DFT results

Pt6FeMn [No. 123] by PET-OMat-S (machine-learned potential) → Hill shear modulus 77.68 GPa, Hill Young's modulus EH 205.6 GPa, elastic constant C11 263.6 GPa, elastic constant C12 160.4 GPa, elastic constant C13 159.5 GPa, elastic constant C33 262.3 GPa